Formula; System; Theory; Remark; ν̃_harm [cm⁻¹]; Harmonic wavenumber after deuteration (H → D) [cm⁻¹]
α-cristobalite SiO2(101) with 4.9 single silanols per nm²; "band of the skeletal bend at C bonded to O and Ru (mixed with the skeletal bend at Ru bonded to seven C and O; the 3rd highest in wavenumber of 3 such; one mode per cell) at the reacting site before the step O-Ru(C5H5)(CO)2* + H2O → O-Ru(OH)(CO)2* + CpH (earlier: RuCpEt(CO)2 binds at O-H and loses Et as C2H6), 1.6 nm² cell"; r²SCAN+rVV10; such values missed their lab check in r2SCAN+rVV10; 452; 452